First-principles data

r2SCAN meta-GGA predicts that a Ba-for-Cs substitution (Ba_Cs) in CsRbH₂ (P4/mmm) (1 in 8) has a lattice parameter a of 3.710 Å, a lattice constant c of 7.440 Å, a ⟨d⟩ from the doped site to its 8 NNs of 2.913 Å and a relative variation of the volume per atom of 0.836 %. HSE06 hybrid DFT gives K₂Mg₂AsBi (P4mm) a lattice parameter a of 4.721 Å, a lattice constant c of 8.152 Å, a density of 3.755 g cm⁻³, a ⟨dNN⟩ of 3.068 Å and a Bi–neighbour distance averaged over the 4 closest atoms of 2.942 Å.